Simulation summary

aqueous [Co(C2H4NO2)(OH)(H2O)3]⁺, octahedral, singlet, ligand bound by 1 amine N and 1 carboxyl O; ligand, in any protonation state: glycinate by ωB97M-V/SMD//B3LYP-D4 with no outer waters -> HOMO level -10.333 eV, LUMO energy level (E_LUMO, potentially a diffuse state) 0.052 eV, ΔE_solv (continuum model) -428.8 kJ mol⁻¹, electric dipole moment μ (centre-of-mass origin) 17.66 D
aqueous [Sc(C6H6O7)(H2O)4]⁺, distorted pentagonal bipyramidal, singlet, ligand bound by 1 alcohol OH and 2 carboxyl O, protonated at carboxyl O and coordinated alcohol O; ligand, in any protonation state: citrate by ωB97M-V/SMD//B3LYP-D4 with no outer waters -> HOMO level -10.170 eV, LUMO energy level (E_LUMO, potentially a diffuse state) 0.435 eV, ΔE_solv (continuum model) -487.9 kJ mol⁻¹, electric dipole moment μ (centre-of-mass origin) 24.12 D
[Sc(SO4)(OH)(H2O)5] (solvent: water), pentagonal bipyramidal, singlet, ligand bound by 1 sulfuryl O; ligand, in any protonation state: sulfate by ωB97M-V/SMD//B3LYP-D4 with no outer waters -> HOMO level -9.977 eV, LUMO energy level (E_LUMO, potentially a diffuse state) 0.471 eV, ΔE_solv (continuum model) -346.5 kJ mol⁻¹, total dipole moment 28.78 D
[Fe(NO3)(OH)(H2O)4] (solvent: water), octahedral, quintet, ligand bound by 1 O; ligand, in any protonation state: nitrate by ωB97M-V/SMD//B3LYP-D4 with no outer waters -> HOMO level -8.285 eV, LUMO energy level (E_LUMO, potentially a diffuse state) 0.559 eV, ΔE_solv (continuum model) -185.1 kJ mol⁻¹, total dipole moment 13.80 D
[Cd(C6H5O2)(H2O)4]⁺ cation in water, distorted octahedral, singlet, ligand bound by 1 phenolic O and 1 phenolic OH, protonated at coordinated phenolic O; ligand, in any protonation state: catecholate by ωB97M-V/SMD//B3LYP-D4 with no outer waters -> HOMO level -7.737 eV, LUMO energy level (E_LUMO, potentially a diffuse state) 0.324 eV, ΔE_solv (continuum model) -378.3 kJ mol⁻¹, electric dipole moment μ (centre-of-mass origin) 17.95 D
aqueous [CrI(H2O)5]²⁺, octahedral, quartet by ωB97M-V/SMD//B3LYP-D4 with no outer waters -> HOMO level -9.338 eV, LUMO energy level (E_LUMO, potentially a diffuse state) -1.231 eV, ΔE_solv (continuum model) -970.0 kJ mol⁻¹, electric dipole moment μ (centre-of-mass origin) 20.42 D
[Co(CH2N5)2(OH)(H2O)]⁻ in aqueous solution, tetrahedral, quartet, ligand bound by 2 ring N; ligand, in any protonation state: 5-aminotetrazolate by ωB97M-V/SMD//B3LYP-D4 with no outer waters -> HOMO level -8.512 eV, LUMO energy level (E_LUMO, potentially a diffuse state) 0.780 eV, ΔE_solv (continuum model) -304.0 kJ mol⁻¹, electric dipole moment μ (centre-of-mass origin) 10.99 D
[Mn(H2PO4)(OH)(H2O)4]⁺ cation in water, octahedral, quintet, ligand bound by 1 phosphoryl O, protonated at phosphoryl O ×2; ligand, in any protonation state: phosphate by ωB97M-V/SMD//B3LYP-D4 with no outer waters -> HOMO level -10.867 eV, LUMO energy level (E_LUMO, potentially a diffuse state) -1.171 eV, ΔE_solv (continuum model) -401.9 kJ mol⁻¹, electric dipole moment μ (centre-of-mass origin) 15.07 D
aqueous [Pd(C3H4N2)2(H2O)2]²⁺, square planar, singlet, ligand bound by 2 ring N, protonated at ring N ×2; ligand, in any protonation state: pyrazole by ωB97M-V/SMD//B3LYP-D4 with no outer waters -> HOMO level -9.969 eV, LUMO energy level (E_LUMO, potentially a diffuse state) -0.442 eV, ΔE_solv (continuum model) -788.3 kJ mol⁻¹, electric dipole moment μ (centre-of-mass origin) 7.73 D